Calculated properties

Within r²SCAN, La3Rh4Ga4 (C2/m) is found to have an electrons per atom (filled shells, La 5d) of 2.0, a band centre from the Fermi level (filled shells, La 5d) of -2.42 eV, an electrons per atom (filled shells, La 4f) of 0.2, a band centre from the Fermi level (filled shells, La 4f) of -1.70 eV, an electrons per atom (filled shells, Rh 4d) of 8.4 and a band centre from the Fermi level (filled shells, Rh 4d) of -2.39 eV.